Simulation summary

compound  symmetry  functional  result  observed
Ca3PdBi3  C2/m  r2SCAN+rVV10  electrons per atom (filled shells, Pd 4d) 9.5; band centre from the Fermi level (filled shells, Pd 4d) -2.90 eV; electrons per atom (filled shells, Bi 6s) 1.8; band centre from the Fermi level (filled shells, Bi 6s) -10.94 eV; electrons per atom (filled shells, Bi 6p) 4.2; band centre from the Fermi level (filled shells, Bi 6p) -2.41 eV  -
RbNaAg2Cl4  I222  HSE06 hybrid DFT  calculated band gap 2.8 eV  -
La3Ge7  Cmmm  r2SCAN meta-GGA  nearest neighbours (Ge–Ge) 2.58 Å; nearest neighbours (La–Ge) 3.00 Å  -
tetragonal La3Mg2Ag  P4/mmm, tetragonal  r2SCAN meta-GGA  plasma frequency 3.25 eV; rms Fermi velocity 3.98 ×10⁵ m/s; resistivity times mean free path 21.9 ×10⁻¹⁶ Ω m²; lowest plasma frequency 2.99 eV; highest plasma frequency 3.37 eV; resistivity times mean free path along best axis 19.7 ×10⁻¹⁶ Ω m²  -
Mn3OF5  C2/m  r2SCAN+U  volume 12 Å³ per atom  -
tetragonal La2Rh5ZnB2  P4/mbm, tetragonal  r2SCAN meta-GGA  interband ε2 (0.5 eV) 64; interband ε2 (0.75 eV) 45; interband ε2 (1 eV) 31; interband ε2 (1.25 eV) 17; interband ε2 (1.5 eV) 14; interband ε2 (2 eV) 18  -
orthorhombic Fe3CoP2  Pmc2_1, orthorhombic  r2SCAN meta-GGA  volume 11 Å³ per atom  -
monoclinic Cs2H2Te  C2/c, monoclinic  r2SCAN+rVV10  nearest neighbours (H–H) 0.75 Å; nearest neighbours (Cs–H) 3.59 Å; nearest neighbours (Cs–Te) 3.80 Å  -
rhombohedral Na3VO3Se  R3c, rhombohedral  r2SCAN meta-GGA  electron effective mass 8.30 electron masses  -
triclinic Au4Ge2Bi3  P-1, triclinic  r2SCAN meta-GGA  volume 23 Å³ per atom  -
orthorhombic ordered Ta0.25Nb0.75Ir  Pmma, orthorhombic  r2SCAN meta-GGA  states at the Fermi level per eV per atom of its element (Ta 5d) 0.99; states at the Fermi level per eV per atom of its element (Nb 4d) 1.06; states at the Fermi level per eV per atom of its element (Ir 5d) 0.47  -
monoclinic Hf2Cu7  C2/m, monoclinic  r2SCAN meta-GGA  nearest neighbours (Cu–Cu) 2.37 Å; nearest neighbours (Hf–Cu) 2.76 Å  -
monoclinic La4Ni2GaGe4  C2/m, monoclinic  r2SCAN meta-GGA  mean interband ε2 from 800 to 2500 nm 35  -
ZnO  P42/mnm  r2SCAN shifted to the HSE06 gap  refractive index at long wavelengths 1.91; electronic permittivity 3.64; refractive index at 589 nm 2.00; birefringence at long wavelengths 0.028; birefringence at 589 nm 0.057; onset of direct absorption at 1 per μm 2.57 eV  ZnO (wurtzite, P63mc): electronic permittivity 3.72 (low temperature); ZnO (zincite, P63mc): refractive index 2.013 (at 589 nm), size of the birefringence 0.016 (at 589 nm, natural crystal, 99.63% ZnO)
spinel MgSc2Se4  Fd-3m, cubic  r2SCAN + spin-orbit coupling  valence split off energy 0.41 eV; valence spin splitting 0.00 meV; valence spin splitting coefficient α 0.00 eV Å; conduction spin splitting 0.00 meV; conduction spin splitting coefficient α 0.00 eV Å  -
hexagonal PdAg  P-6m2, hexagonal  r2SCAN meta-GGA  mean Bader charge (Pd) -0.13 e; mean Bader charge (Ag) 0.13 e  -
orthorhombic CeSi  Pnma, orthorhombic  r2SCAN meta-GGA  field gradient Vzz (Si) -3.16 ×10²¹ V/m²; field gradient's asymmetry (Si) 0.75  -
C4H12N6  P21/c  r2SCAN+rVV10 shifted to the HSE06 gap  refractive index at long wavelengths 1.66; electronic permittivity 2.76; refractive index at 589 nm 1.68; birefringence at long wavelengths 0.022; birefringence at 589 nm 0.023; Abbe number 58  -
monoclinic La4N2TeSe2  C2/m, monoclinic  r2SCAN+rVV10  bulk over shear modulus 1.72; longitudinal sound speed 3.68 km/s; transverse sound speed 2.11 km/s; mean sound speed 2.34 km/s; Debye temperature 229 K; minimum lattice thermal conductivity 0.47 W/(m K)  -
orthorhombic Ir4Cu2B3  Amm2, orthorhombic  r2SCAN meta-GGA  states at Fermi level with spin-orbit coupling 0.30 per eV per atom; cohesive energy with spin-orbit coupling 5.96 eV/atom  -
monoclinic ordered KSe0.5S1.5  P2_1/c, monoclinic  r2SCAN+rVV10  volume 31 Å³ per atom  -
NaLi2MnO4  Pmn21  r2SCAN+U  volume 11 Å³ per atom  -
tetragonal Ti2MnFePt2Ga2  P-4m2, tetragonal  r2SCAN meta-GGA  electrons per atom (filled shells, Pt 5d) 8.9; band centre from the Fermi level (filled shells, Pt 5d) -4.62 eV; electrons per atom (filled shells, Ga 4s) 1.2; band centre from the Fermi level (filled shells, Ga 4s) -7.86 eV; electrons per atom (filled shells, Ga 4p) 2.8; band centre from the Fermi level (filled shells, Ga 4p) -3.97 eV  -
tetragonal KInCl2  P4/mmm, tetragonal  r2SCAN+rVV10  electron effective mass 0.35 electron masses  -